Q: What does PBEsol+DMFT give for a Nb-for-W substitution (next to 6 Te) in W2Mo2S3Te5 (space group P3m1, No. 156) (dopant: Nb, 25%)?
A: The max. long-lived d moment (PM state) is 0.280 Bohr magnetons and the maximum short-time (τ = 0) d-shell moment is 1.774 Bohr magnetons.

Q: What does HSE06 hybrid DFT give for HgZn2S3 (space group R3)?
A: The calculated largest energy gap near the Fermi level is 2.024 eV and the calculated energy gap between occupied and unoccupied states is 2.024 eV.

Task: estimate the mBEEF result for a neutral Tl-on-Br antisite defect (next to 1 In, 2 Rb and 3 Tl) in RbTl2InBr4 (space group P2/m, No. 10) (calculated in a cell of 32 atoms) (remark: doubtful).
Answer: total spin magnetic moment of the cell 2.003 Bohr magnetons and maximum local spin moment 0.282 Bohr magnetons

Q: What does DFT-LDA give for RbK2Br3 (space group P-3m1, No. 164)?
A: The harmonic average of the effective mass of holes over crystal directions is 1.058 m_0.

Q: What does DFT (PBEsol) give for the Na2SrCoO4(100) surface (space group I-4, No. 82) (d_slab = 8.5 Å)?
A: The net magnetic moment μ is 0.38 μB/atom.

Q: What does HSE06 hybrid DFT give for the Mg2NiGa3(010) surface (space group Cmcm, No. 63) (d_slab = 12.7 Å)?
A: The work function φ is 3.94 eV.

Task: estimate the HSE06 hybrid DFT result for Mg2Zr2Zn (space group I4/mmm, No. 139).
Answer: K0 69 GPa

Q: What does DFT (PBEsol) give for a Nb-for-vanadium substitution in SrVO3 (space group P2_1/m, No. 11) (on 1 of 6 sublattice sites)?
A: The total spin magnetic moment of the cell is 6 Bohr magnetons and the maximum local spin moment is 0.918 Bohr magnetons.

Task: estimate the DFT (PBEsol) result for a Cl-for-Te substitution (next to 1 Cd, 1 Pb and 4 Sn) in Pb2CdSnTe4 (space group P4mm, No. 99) (on 1 of 16 sublattice sites).
Answer: substitution energy -0.52 eV

Task: estimate the optB88-vdW result for the SrFeB(100) surface (space group P4/nmm, No. 129) (d_slab = 7.4 Å).
Answer: net magnetic moment μ 0.18 μB/atom

Q: What does SCAN+rVV10 give for the Ag3In(0001) surface (space group P6_3/mmc, No. 194) (d_slab = 9.5 Å)?
A: The DOS within ~0.2 eV of EF is 0.343 states/eV per atom.

Task: estimate the rVV10 result for a freestanding sheet of IrSnS4 (space group C2/m, No. 12) (4-layer slab).
Answer: DOS within ~0.2 eV of EF 0.703 states/eV per atom

Q: What does r2SCAN meta-GGA give for the TaIr(101) surface (space group I4_1/amd, No. 141) (d_slab = 10.6 Å)?
A: The nearest-neighbor distance averaged over all atoms is 2.641 angstrom, the slab thickness between the outermost nuclei is 9.283 angstrom and the minimum nearest-neighbour distance is 2.581 angstrom.

Task: estimate the HSE06 hybrid DFT result for a Sn-for-In substitution in Zr3InC (space group Cmcm, No. 63) (on 1 of 6 sublattice sites).
Answer: DOS within ~0.4 eV of EF 0.461 states/eV per atom

Task: estimate the r2SCAN meta-GGA result for Nb3Ti3Ge2Si (space group P-62m, No. 189).
Answer: DOS within ~0.4 eV of EF 0.755 states/eV per atom

Task: estimate the HSE06 hybrid DFT result for the Hf2ZrIrN(110) surface (space group Cmcm, No. 63) (d_slab = 12.4 Å) (remark: doubtful: it includes the strain energy of another functional's geometry).
Answer: surface energy per unit area 2.26 J/m^2

Task: estimate the r2SCAN meta-GGA result for a Zr-for-Nb substitution in NbVF6 (space group Fm-3m, No. 225) (on 1 of 4 sublattice sites) (remark: not the ground state).
Answer: lattice parameter along the a axis 8.070 angstrom, mean distance between the dopant and its 6 nearest neighbours 2.007 angstrom and change in average atomic volume 1.052 %

Task: estimate the r2SCAN meta-GGA result for the neutral Al vacancy (next to 4 Sb) in GaAl4PSb4 (space group Cm, No. 8) (vs. pure elements, 30 atoms/cell).
Answer: defect formation energy 3.01 eV

Q: What does HSE06 hybrid DFT give for the (100) surface of MgHf2In3 (space group Cmmm) (4.2 Å film)?
A: The DOS within ~0.2 eV of EF is 0.737 states/eV per atom.

Q: What does v2-sregTM give for the (001) surface of Sc2SbSe (space group Pmmn) (13.8 Å film)?
A: The DOS within ~0.2 eV of EF is 0.533 states/eV per atom.

Task: estimate the DFT (PBEsol) result for a P-for-Te substitution (site 4 of 4) in a sheet of ZrTiSe2Te2 (on 1 of 12 sublattice sites).
Answer: substitution energy 0.84 eV

Q: What does rVV10 give for a sheet of ZrPtSSe3 (space group Cm) (2 layers)?
A: The CBM effective mass is 0.42 m_0.

Task: estimate the r2SCAN meta-GGA result for a Ga-for-Zn substitution in Ti2RuZn (space group P4/mmm, No. 123) (on 1 of 8 sublattice sites).
Answer: DOS within ~0.4 eV of EF 0.493 states/eV per atom

Task: estimate the r2SCAN meta-GGA result for a Pd-for-Co substitution in Ru6CoAg (space group P4/mmm, No. 123) (on 1 of 4 sublattice sites).
Answer: DOS within ~0.4 eV of EF 1.261 states/eV per atom